Simulation summary

Ge₀.₉Ta₀.₁O₂.₀₅/4H-SiC heterojunction | r2SCAN meta-GGA (remark: a learned potential made the glass) | density of the insulating layer: 3.858 g/cm^3 | insulator's high-frequency relative permittivity ε∞: 2.632
Hf₀.₇Y₀.₃O₁.₁₃N₀.₄₈/monolayer WSe₂ heterojunction | r2SCAN meta-GGA (remark: a learned potential made the glass; this method failed its lab check) | density of the insulating layer: 8.188 g/cm^3 | insulator's high-frequency relative permittivity ε∞: 4.922
Zr₀.₇Hf₀.₃O₁.₂₂N₀.₅₂/4H-SiC heterojunction | r2SCAN meta-GGA (remark: a learned potential made the glass) | density of the insulating layer: 6.659 g/cm^3 | insulator's high-frequency relative permittivity ε∞: 5.529
Ge₀.₉Hf₀.₁O₁.₂₂N₀.₅₂/4H-SiC heterojunction | r2SCAN meta-GGA (remark: a learned potential made the glass) | density of the insulating layer: 4.417 g/cm^3